Calculated properties

r2SCANh gives triclinic CuZn7Ge7TaO24 (P1) a calculated band gap with spin-orbit coupling of 1.27 eV, a density of 7.06 g/cm³ and an energy above competing phases of 124 meV/atom. HSEsol gives triclinic TlMg3Zn8Te12 (P1) a calculated band gap with spin-orbit coupling of 0.79 eV, a density of 5.36 g/cm³ and an energy above competing phases of 45 meV/atom. DFT-HSE06 gives triclinic Ge8Se7S (P-1) a calculated band gap with spin-orbit coupling of 1.40 eV. DFT-HSE06 predicts that tetragonal In2GaAlSb4 (I-4) has a calculated band gap with spin-orbit coupling of 0.62 eV and an energy above competing phases of 6 meV/atom. DFT-HSE06 gives triclinic Ru11HIO47 (P1) a calculated band gap with spin-orbit coupling of 2.21 eV. r2SCANh predicts that trigonal Cs8PbSn7I8O48 (P312) has a calculated band gap with spin-orbit coupling of 3.79 eV, a density of 4.87 g/cm³ and an energy above competing phases of 47 meV/atom. r2SCANh predicts that tetragonal Pb16PdZr3Ti12O48 (I4mm) has a calculated band gap with spin-orbit coupling of 2.20 eV, a density of 7.97 g/cm³ and an energy above competing phases of 30 meV/atom. DFT-HSE06 predicts that tetragonal Mg31Zn8RuO40 (P4/mmm) has a calculated band gap with spin-orbit coupling of 2.72 eV. r2SCANh predicts that monoclinic PdGa20Sn4O40 (C2/m) has a calculated band gap with spin-orbit coupling of 3.15 eV, a density of 5.87 g/cm³ and an energy above competing phases of 10 meV/atom. DFT-HSE06 gives Li2Mg3BeIn2Te8 (C2) a calculated band gap with spin-orbit coupling of 2.34 eV. r2SCANh predicts that tetragonal Ga32As8P23N (I-42m) has a calculated band gap with spin-orbit coupling of 1.59 eV, a density of 4.52 g/cm³ and an energy above competing phases of 29 meV/atom. HSEsol gives monoclinic Mg12Cd5InSe6S12 (Cm) a calculated band gap with spin-orbit coupling of 1.03 eV, a density of 3.47 g/cm³ and an energy above competing phases of 89 meV/atom. r2SCANh predicts that In12Ga11Sn2P23 (Pmm2) has a calculated band gap with spin-orbit coupling of 0.64 eV, a density of 4.58 g/cm³ and an energy above competing phases of 69 meV/atom. DFT-HSE06 predicts that triclinic Gd15TiSi8O40 (P1) has a calculated band gap with spin-orbit coupling of 3.11 eV. HSE06+D3 predicts that triclinic W4H(N2)(N3)23 (P1) has a calculated band gap with spin-orbit coupling of 2.57 eV, a density of 2.44 g/cm³ and an energy above competing phases of 767 meV/atom. DFT-HSE06 gives monoclinic TbTa3O9 (C2/m) (remark: 4f levels left out) a calculated band gap with spin-orbit coupling of 3.78 eV.